{"compound": "Hf-Fe-Co compound Hf4Fe7Co", "space_group": "P-3m1, #164", "method": "r2SCAN with spin-orbit coupling in second variation", "orbital moment of the most magnetic atom in r2SCAN [μB]": 0.058}